DFT results

* single Rh adatom at a densely packed step edge of Mo(110): r²SCAN+rVV10 (remark: the slab's magnetism may be an artefact) adsorption energy difference between the foot of the step and the terrace (step minus terrace, negative if the step is favored) -0.293 eV
* single Ir adatom at an A-type step on Ir(111) with 50% Sn in the edge row, at every other site: RPBE (remark: the adatom is metastable, as it's lower once it enters or rearranges the surface; the added element's arrangement is assumed) adsorption energy difference between the foot of the step and the terrace (step minus terrace, negative if the step is favored) -1.221 eV
* individual Mo adatom at the Rh(111) B-step with triangular microfacets: RPBE (remark: the adatom is metastable, as it's lower once it enters or rearranges the surface) adsorption energy difference between the foot of the step and the terrace (step minus terrace, negative if the step is favored) -0.750 eV
* individual Mo adatom at the Pt(111) B-step with triangular microfacets: PBEsol (remark: the adatom is metastable, as it's lower once it enters or rearranges the surface) adsorption energy difference between the foot of the step and the terrace (step minus terrace, negative if the step is favored) -1.177 eV